{"formula": "AuIn2ScO6", "sg": "No. 2", "xc": "r²SCAN", "conduction-band effective mass [mₑ]": 1.06}
{"formula": "Mg4Se3O5", "sg": "R3", "xc": "r²SCAN", "directionally averaged hole effective mass (harmonic mean) [mₑ]": 1.612}
{"formula": "NiRh2Sc", "sg": "No. 123", "xc": "PET-OMat-S (machine-learned potential)", "Hill-averaged shear modulus GH [GPa]": 68.02, "Young's modulus (Voigt–Reuss–Hill average) [GPa]": 178.8, "elastic constant C11 [GPa]": 219.9, "elastic constant C12 [GPa]": 119.5, "elastic constant C13 [GPa]": 140.9, "elastic constant C33 [GPa]": 200.5}
{"formula": "AlTi2InSb4", "sg": "No. 160", "xc": "AM05", "magnetization M [Bohr magnetons per atom]": 0.21}
{"formula": "GdScCu2O2Te2", "sg": "P4mm", "xc": "HSE", "magnetization M [Bohr magnetons per atom]": 0.88}
{"formula": "Pt9Ti2Hf", "sg": "No. 164", "xc": "r2SCAN-L", "remark": "doubtful: it includes the strain energy of another functional's geometry", "formation enthalpy [eV atom⁻¹]": -0.90}
{"formula": "RbCsBr2F2", "sg": "No. 107", "case": "at 3 GPa", "xc": "B3LYP+SOC", "computed smallest direct gap [eV]": 3.868}
{"formula": "Sc4S3O3", "sg": "No. 5", "xc": "PET-OMat-S (machine-learned potential)", "mean atomic volume [Å3/atom]": 17.4}
{"formula": "CaO2 (calcium peroxide)", "sg": "No. 15", "xc": "r2SCAN+D3(BJ)-ATM", "lowest zone-center optical phonon frequency (negative if imaginary) [1/cm]": 171.8, "mean clamped-ion dielectric constant": 3.214, "direction-averaged n(0)": 1.793, "experimental value": "CaO2 (tetragonal, I4/mmm): refractive index = 1.895 (at 589 nm)"}
{"formula": "GaScN2", "sg": "No. 8", "case": "+1% uniaxial strain along [010]", "xc": "PET-OMAD-S (machine-learned potential)", "remark": "without LO-TO splitting", "highest optical phonon frequency at Γ [1/cm]": 688}
{"formula": "Ni4SnSiO8", "sg": "F-43m", "case": "at 2 GPa", "xc": "HSE", "computed bandgap [eV]": 3.49}
{"formula": "Zn2HgMgTe4", "sg": "No. 156", "case": "-3% biaxial strain in the (0001) plane, other dimensions held", "xc": "HSE", "lowest zone-center optical phonon frequency (negative if imaginary) [1/cm]": 23.44}
{"formula": "Ga3Ir3TiHf2Mg3", "sg": "No. 44", "case": "+3.6% biaxial strain in the (001) plane", "xc": "GGA-PBEsol", "total energy per atom referenced to zero strain [meV per atom]": 13.41, "half-trace of the in-plane stress tensor (compression negative) [GPa]": 4.055}
{"formula": "CaCdZnTe2Se", "sg": "C2", "xc": "DFT-LDA", "directionally averaged hole effective mass (harmonic mean) [mₑ]": 0.954}
{"formula": "Ru5WSi4", "sg": "No. 123", "xc": "HSE", "remark": "doubtful", "electronic density of states near the Fermi level (within about 0.2 eV) [states/eV per atom]": 0.212}
{"formula": "CoRbSe2", "sg": "No. 119", "xc": "SevenNet-0 (machine-learned potential)", "remark": "without LO-TO splitting", "highest optical phonon frequency at Γ [1/cm]": 187}